| compound | symmetry | theory | result | experimental value |
|---|---|---|---|---|
| orthorhombic VBiCa2O6 | #36 | r2SCAN meta-GGA | mass density 4.93 g/cm³; crystal binding energy relative to isolated atoms 5.50 eV/atom | - |
| tetragonal Be2TaB2 | #139 | r2SCAN meta-GGA | mass density 8.53 g/cm³; energy above the convex hull of competing phases 51 meV atom⁻¹; crystal binding energy relative to isolated atoms 5.98 eV/atom; density of states at the Fermi level 0.28 per eV per atom | - |
| Li2Te | Pnma | r2SCAN meta-GGA | mass density 3.64 g/cm³; energy above the convex hull of competing phases 49 meV atom⁻¹; crystal binding energy relative to isolated atoms 2.95 eV/atom | Li2Te (Fm-3m): cohesive energy 2.97 eV per atom (heats of formation); Li2Te (fluorite, Fm-3m): density 3.39 g/cm³ (X-ray) |
| rhombohedral tungstic oxide | #146 | r2SCAN meta-GGA | mass density 7.13 g/cm³; energy above the convex hull of competing phases 10 meV atom⁻¹; crystal binding energy relative to isolated atoms 6.43 eV/atom | WO3 (P21/c): density 7.16 g/cm³ (specific gravity), cohesive energy 2439.8 kJ/mol (standard enthalpy of atomisation at 298 K) |
| orthorhombic AgGeTeI | #31 | r2SCAN+D4 | mass density 5.83 g/cm³ | - |
| cubic PtSrSi | #216 | r2SCAN meta-GGA | mass density 7.15 g/cm³; energy above the convex hull of competing phases 822 meV atom⁻¹; crystal binding energy relative to isolated atoms 4.32 eV/atom; density of states at the Fermi level 1.30 per eV per atom | - |
| monoclinic IrI2Cl | #12 | r2SCAN+rVV10 | mass density 6.53 g/cm³; energy above the convex hull of competing phases 25 meV atom⁻¹; crystal binding energy relative to isolated atoms 3.32 eV/atom | - |
| thiogallate-type cadmium aluminum selenide | - | r2SCAN meta-GGA | mass density 4.39 g/cm³; energy above the convex hull of competing phases -24 meV atom⁻¹; crystal binding energy relative to isolated atoms 3.60 eV/atom | density 4.54 g/cm³ (defect chalcopyrite) |
| orthorhombic VKTeO6 | #62 | r2SCAN+rVV10 | mass density 4.22 g/cm³; energy above the convex hull of competing phases -23 meV atom⁻¹; crystal binding energy relative to isolated atoms 4.74 eV/atom | - |
| tetragonal MoTiS | #129 | r2SCAN+D4 | mass density 6.07 g/cm³; energy above the convex hull of competing phases 120 meV atom⁻¹; density of states at the Fermi level 0.42 per eV per atom | - |
| orthorhombic Zr2ScO5Br | #59 | r2SCAN+D4 | mass density 5.07 g/cm³; energy above the convex hull of competing phases 35 meV atom⁻¹ | - |
| monoclinic IrY2LaCl3 | #11 | r2SCAN+rVV10 | mass density 5.23 g/cm³; crystal binding energy relative to isolated atoms 5.36 eV/atom; density of states at the Fermi level 0.376 per eV per atom | - |
| cubic La3Te4 | #220 | r2SCAN meta-GGA | mass density 6.71 g/cm³; energy above the convex hull of competing phases 16 meV atom⁻¹; crystal binding energy relative to isolated atoms 4.84 eV/atom; density of states at the Fermi level 0.93 per eV per atom | - |
| Ba3NTe | P63/mmc | DFT (PBE) | mass density 5.55 g/cm³; energy above the convex hull of competing phases 82 meV atom⁻¹; crystal binding energy relative to isolated atoms 3.58 eV/atom; density of states at the Fermi level 0.83 per eV per atom | - |
| tetragonal AuLi2I3 | #113 | r2SCAN+rVV10 | mass density 5.01 g/cm³; energy above the convex hull of competing phases 30 meV atom⁻¹; crystal binding energy relative to isolated atoms 2.80 eV/atom | - |
| monoclinic Zn4SbPI2 | #7 | r2SCAN+rVV10 | mass density 4.98 g/cm³; energy above the convex hull of competing phases 30 meV atom⁻¹; crystal binding energy relative to isolated atoms 2.32 eV/atom | - |
| tetragonal BiSrLiTe | #129 | r2SCAN+rVV10 | mass density 6.08 g/cm³; energy above the convex hull of competing phases 25 meV atom⁻¹; crystal binding energy relative to isolated atoms 3.36 eV/atom; density of states at the Fermi level 0.17 per eV per atom | - |
| AgCd2NbF6 | P-31m | vdW-DF3-opt2 | mass density 5.67 g/cm³; energy above the convex hull of competing phases 63 meV atom⁻¹; density of states at the Fermi level 0.09 per eV per atom | - |
| Ge2P2Se6 | R-3 | r2SCAN+rVV10 | mass density 4.52 g/cm³; energy above the convex hull of competing phases 60 meV atom⁻¹; crystal binding energy relative to isolated atoms 3.30 eV/atom | Ge2P2Se6 (amorphous): density 3.9 g/cm³ (glass) |
| orthorhombic lanthanum dicarbide | #63 | r2SCAN meta-GGA | mass density 6.20 g/cm³; energy above the convex hull of competing phases 107 meV atom⁻¹; crystal binding energy relative to isolated atoms 6.60 eV/atom; density of states at the Fermi level 0.21 per eV per atom | LaC2 (C11 type, tetragonal, I4/mmm): density 5.3 g/cm³ |
| trigonal Nb2PI2 | #164 | r2SCAN+rVV10 | mass density 6.16 g/cm³; energy above the convex hull of competing phases 166 meV atom⁻¹; crystal binding energy relative to isolated atoms 4.68 eV/atom; density of states at the Fermi level 0.66 per eV per atom | - |
| monoclinic CuAgO2 | #12 | r2SCAN+rVV10 | mass density 7.28 g/cm³; energy above the convex hull of competing phases 32 meV atom⁻¹; crystal binding energy relative to isolated atoms 3.77 eV/atom; density of states at the Fermi level 0.15 per eV per atom | - |
| CsCl-type PbLi | - | r2SCAN+rVV10 | mass density 8.15 g/cm³; energy above the convex hull of competing phases -28 meV atom⁻¹; crystal binding energy relative to isolated atoms 2.67 eV/atom; density of states at the Fermi level 0.32 per eV per atom | - |
| rhombohedral La2SiCl2 | #166 | r2SCAN+D4 | mass density 4.03 g/cm³; energy above the convex hull of competing phases 23 meV atom⁻¹ | - |
| monoclinic As2SO6 | #5 | r2SCAN+D4 | mass density 3.63 g/cm³; energy above the convex hull of competing phases 25 meV atom⁻¹ | - |
| hexagonal Ba3N | #193 | r2SCAN+rVV10 | mass density 3.96 g/cm³; crystal binding energy relative to isolated atoms 3.35 eV/atom | - |
| monoclinic Cu2Ac3Ge4 | #12 | r2SCAN meta-GGA | mass density 8.31 g/cm³; energy above the convex hull of competing phases -23 meV atom⁻¹; crystal binding energy relative to isolated atoms 4.51 eV/atom; density of states at the Fermi level 0.42 per eV per atom | - |
| monoclinic potassium tetraiodozincate | #4 | r2SCAN meta-GGA | mass density 3.68 g/cm³; energy above the convex hull of competing phases -12 meV atom⁻¹; crystal binding energy relative to isolated atoms 2.46 eV/atom | - |
| tetragonal Pd3ScH2 | #139 | r2SCAN meta-GGA | mass density 8.88 g/cm³; energy above the convex hull of competing phases 50 meV atom⁻¹; crystal binding energy relative to isolated atoms 4.06 eV/atom; density of states at the Fermi level 0.19 per eV per atom | - |
| hexagonal NbRbS2 | #194 | r2SCAN meta-GGA | mass density 4.74 g/cm³; energy above the convex hull of competing phases 61 meV atom⁻¹; crystal binding energy relative to isolated atoms 4.61 eV/atom | - |
| monoclinic Ag2Ba3Te4 | #8 | r2SCAN+rVV10 | mass density 5.78 g/cm³; energy above the convex hull of competing phases 28 meV atom⁻¹; crystal binding energy relative to isolated atoms 3.98 eV/atom | - |
| corundum-type rhodium sesquioxide | - | r2SCAN meta-GGA | mass density 7.97 g/cm³; energy above the convex hull of competing phases 7 meV atom⁻¹; crystal binding energy relative to isolated atoms 4.77 eV/atom | density 8.2 g/cm³ (rhombohedral) |